DFT results

Task: estimate the r²SCAN with HSE06 band edges result for Ce replacing Hf in hafnium oxide HfO2 (Pca21, No. 29) (remark: less sure for a partly filled d or f shell; the host's gap may be too narrow; not checked against measurements).
Answer: acceptor ionization energy (0/−1) 3.69 eV and (0/−1) thermodynamic transition level below the conduction band edge 2.39 eV

Task: estimate the HSE06 on r²SCAN geometries result for an O atom (bonded to 3 In and 1 Zn at 2.15 to 2.29 Å) in InGaZnO4 in a low-density amorphous state at 5.53 g/cm³ (undefected host, quenched structure no. 1) (remark: such values missed their lab check; a learned potential made the glass).
Answer: electric quadrupole coupling constant C_Q of the O-17 nucleus -1.38 MHz

Q: What does B2GP-PLYP-D3(BJ)//ωB97X-D3(BJ) give for the reaction IrH2Cl(g) + e⁻ → IrHCl⁻(g) + H(g) (remark: not checked against measurements; includes a large, rough spin-orbit shift)?
A: The minimum energy thermochemically required for the reaction at 0 K is 0.38 eV.

Task: estimate the TASK on r²SCAN geometries result for F-43m SiGe containing 8.7×10²⁰ cm⁻³ of P_Ge defects (3.7% of Ge sites) (ordered-alloy model without spin-orbit coupling, periodic arrangement of neutral dopant atoms, undoped bulk r2SCAN cell dimensions) (remark: not checked against measurements; the Fermi level is uncertain).
Answer: EF − EC 0.252 eV

Task: estimate the DFT-PBEsol result for the band of the Si-H stretch of SiH2 bonded to Ge and Si (one mode per cell) at the reacting site after the step Si2H6(g) → Si2H5* + H* (at the two atoms of one dimer (bare Si and bare Ge)) on clean Si(001)-2×1 (2.4 nm² cell) (remark: the product may have lower forms).
Answer: mean internuclear distance r of the bonds taking part in the stretch 1.502 angstrom

Q: What does rev-vdW-DF2 give for atomic C adsorbed on W(110)?
A: The Bader charge on the adsorbate (net) is -1.44 e, the adsorption-induced work function change at a coverage of one adsorbate per 1.14 nm² is 0.02 eV and the highest harmonic vibrational frequency of the adsorbate is 825 cm^-1.

Q: What does ωB97M-V//ωB97X-D3(BJ) give for gaseous BCl2(NHtBu) (name: (tert-butylamino)dichloroborane)?
A: The vertical ionization energy is 9.81 eV.

Task: estimate the rev-vdW-DF2 result for an ordered monolayer of the phosphonic acid C4H11O3P (R-PO(OH)2 → RPO3* + H2, R = butyl) on bare Mo(110) surface (4.77 molecules/nm², 1 per cell) (remark: this kind of calculation missed its lab check; such changes were mostly too negative).
Answer: change in work function after coating (Δφ) -1.33 eV

Q: What does HSE06 on r²SCAN geometries give for a Ga atom (bonded to 4 O; to 5 O without the defect; 2.49 Å from the defect) at an O vacancy (charge 0; the missing O was bonded to 1 In, 2 Ga and 1 Zn; nearest metals Ga at 1.6 Å, In at 1.7 Å, Ga at 2.5 Å, Zn at 2.6 Å and In at 3.8 Å) in a-InGaZnO (In:Ga:Zn = 1:2:1) (remark: such values missed their lab check; a learned potential made the glass)?
A: The C_Q(⁷¹Ga) is -23.9 MHz.

Q: What does r²SCAN+rVV10//rev-vdW-DF2 give for the decomposition of surface-bound CH3C(O)O to surface-bound CH2C(O)O and hydrogen adatom on Ir(211) (remark: not checked against measurements)?
A: The energy of reaction with all species adsorbed separately is 0.15 eV.

Q: What does DFT (r2SCAN) give for hcp Ru (11-23)[1-100] symmetric tilt grain boundary containing Co (substitutional at the most compressed Ru site, one solute per 0.83 nm²) (remark: this method missed its lab check)?
A: The impurity segregation energy with respect to the substitutional position in bulk Ru (negative = attractive) is -0.17 eV.

Q: What does ωB97X-D3(BJ) give for gaseous SbS (name: antimony monosulfide)?
A: The Sb-S internuclear distance is 2.181 angstrom.

Task: estimate the r²SCAN + SOC + Boltzmann transport with a constant mean free path result for CsCl-type RhSc (r2SCAN-relaxed structure) (remark: not checked against measurements).
Answer: three-axis average of the transverse orbital MR at a field-mean free path product of 100 T nm 2.7 %, three-axis average of the transverse orbital MR at a field-mean free path product of 1000 T nm 62 %, orbital contribution to the longitudinal magnetoresistance at Bλ = 100 T nm, averaged over x, y and z 0.29 % and orbital contribution to the longitudinal magnetoresistance at Bλ = 1000 T nm, averaged over x, y and z 3.1 %

Task: estimate the PBEsol on HSE06 geometries result for interstitial F next to interstitial H in monoclinic ZrO2 (P21/c) (charge +1, spin 1/2, about C1 symmetry, nucleus: Zr with 7 O at 2.06 to 2.27 Å, 3.06 Å from the atom with the most spin).
Answer: quadrupolar coupling constant of ⁹¹Zr -22.8 MHz and spin-up minus spin-down electron count in the atom's Voronoi cell -0.005 electrons

Q: What does RPBE//r²SCAN+rVV10 give for the reaction O-H* + SiMe3Cl + NH3 → O-SiMe3* + NH3·HCl (first ligand exchange) on hydroxylated α-cristobalite SiO2(101) with 4.9 single silanols per nm² (surface cell area 1.63 nm²) (remark: not checked against measurements)?
A: The coadsorption energy of the two molecules prior to reaction (negative when bound) is -0.14 eV and the energy of the adsorbed products relative to the separated reactants, before desorption is -0.29 eV.

Task: estimate the CCSD(T)//ωB97X-D3(BJ) result for the reaction Ga(NH3)(g) → Ga(g) + NH3(g) (remark: not checked against measurements).
Answer: bond dissociation energy at 0 K 0.31 eV

Task: estimate the DFT (r2SCAN) result for an O atom (neighbours Ga at 1.90 Å (which has 4 O), Ga at 1.92 Å (4 O), In at 2.17 Å (3 O); 3.79 Å from the defect) at an O vacancy holding one H (charge 0; as H on metal; the missing O was bonded to 2 In and 1 Zn; nearest metals In at 1.8 Å, Zn at 2.0 Å, In at 2.2 Å, In at 3.5 Å and Ga at 3.5 Å) in a-InGaZnO (In:Ga:Zn = 4:2:3) (remark: a learned potential made the glass; it may ionize in a larger cell; this form is never the stable one in HSE06).
Answer: s-projected atomic spin population (PAW sphere) 0.004 electrons and p-orbital spin population in the atom's PAW sphere 0.038 electrons

Task: estimate the PBE0-D3(BJ) result for the gas-phase reaction Mo(CO)5(N2) → Mo(CO)4(N2) + CO.
Answer: Mo-C bond length to the leaving ligand in the reactant 2.049 angstrom, cumulative Wiberg-Mayer bond order of the leaving ligand to the remaining fragment 0.80, reciprocal of the compliance constant of the bond that breaks 201 N/m, Bader fragment charge of the leaving ligand before dissociation -0.23 e and unrelaxed electronic dissociation energy 188 kJ mol⁻¹

Task: estimate the rev-vdW-DF2 result for SiHCl* -> SiH* + Cl* on δ-Ni2Si(100) with Ni termination, in the b < a < c setting (remark: this method missed its lab check).
Answer: intrinsic activation energy of the surface step, from the adsorbed reactant 0.24 eV

Task: estimate the hybrid DFT (HSE06) result for C substituting for Si close to the interface of SiO2 with the polar 4H-SiC surfaces (4H-SiC(0001) Si face against SiO2, interface 1, 5.8 Å into the 4H-SiC, 4 C nearest neighbours) (remark: one site in one model; shallow levels aren't counted).
Answer: lowest-energy charge state throughout the 4H-SiC gap 0.00 e

Q: What does harmonic transition-state theory on rev-vdW-DF2 give for bond scission in MoO(OH)* to give MoO* and OH* on a β-Mo2N(001) slab terminated by Mo and N atoms (remark: this method missed its lab check on barriers)?
A: The log10(kf/s⁻¹) at 200 °C is -2.5, the log10(kf/s⁻¹) at 300 °C is 0.2, the log10(kf/s⁻¹) at 400 °C is 2.1 and the log₁₀(k_−1/s⁻¹), reverse step, per site with θ = 1 for each reacting adsorbate, T = 300 °C is 11.8.

Q: What does scalar-relativistic MP2 give for an isolated pair of neutral Ir and Au atoms (lowest electronic state found, head-on collision, by centre-of-mass energy) (remark: not checked against measurements; lacks spin-orbit coupling, which matters here)?
A: The internuclear separation at closest approach for E = 100 eV is 1.259 angstrom.

Q: What does r²SCAN+rVV10 give for a cluster of 5 Al atoms on the bare GaAs(110) surface (lowest-energy 3D or upright configuration)?
A: The minimum intra-cluster Al-Al bond length is 2.49 angstrom, the closest contact with a surface As atom is 2.59 angstrom, the cluster-projected net spin moment, Hirshfeld scheme is 0.7 μ_B and the cluster–support adhesion energy, E_adh (gas-phase cluster fixed in the adsorbed geometry as reference, positive for binding) is 6.50 eV.

Task: estimate the r²SCAN+rVV10 result for atomic F adsorbed on bare 4H-SiC(11-20) (adsorbate density 0.93 nm^-2).
Answer: shortest interfacial F-Si bond, adsorbate F to substrate Si 1.59 angstrom